Q: What does r2SCAN give for Zr5Al (space group Cm)?
A: The ΔH<sub>f</sub> is -0.12 eV/atom.

Q: What does r2SCAN+rVV10 shifted to the HSE06 gap give for Cl<sub>6</sub>GeRbSc (space group P312)?
A: The ordinary index n<sub>o</sub> at 589 nm (E ⊥ c) is 1.90 and the n<sub>c</sub>(589 nm) is 1.81.

Task: estimate the r2SCAN+U result for SmCo(SeO3)2Cl (space group P-1).
Answer: Curie temperature (Tc) without the contribution of 4f moments 3.9 K, MFA critical temperature neglecting the 4f magnetic moments 24 K, paramagnetic Curie temperature θ<sub>p</sub> with 4f moments omitted -17 K and width of the magnon spectrum 4.0 meV

Q: What does r2SCAN+rVV10 give for Sb-121 Mossbauer data on La<sub>4</sub>SbTeS<sub>2</sub> (space group Imma)?
A: The Sb isomer shift relative to InSb is 1.19 mm/s, the Mössbauer quadrupole coupling of antimony is 0.50 mm/s, the EFG V<sub>zz</sub> (Sb) is -1.14 ×10²¹ V/m² and the asymmetry parameter of the electric field gradient at Sb is 0.69.

Q: What does r2SCAN+U give for CaV4O8 (space group C2/m)?
A: The valence band edge splitting ΔE<sub>v</sub> between spin channels is 2.43 eV and the energy of the other spin channel's band edge above the conduction band minimum is 0.73 eV.

Q: What does r2SCAN give for Sc<sub>2</sub>Ni<sub>21</sub>B<sub>6</sub> (space group Fm-3m)?
A: The avg. Bader charge (Sc) is 1.57 e, the avg. Bader charge (Ni) is -0.06 e and the avg. Bader charge (B) is -0.30 e.

Q: What does r2SCAN+rVV10 give for C4H14I6N2Pb (space group P21/c)?
A: The hole density-of-states effective mass is 0.78 mₑ, the effective density of states for holes at T = 300 K is 1.7e+19 cm^-3 and the energy offset between the first and second valence bands is 0.26 eV.

Q: What does r2SCAN give for MgAl11 (space group P6/mmm)?
A: The lightness in the CIE L*a*b* color space is 97, the CIELAB a* is 0.00, the CIE b* is 0.00 and the CIELAB chroma is 0.00.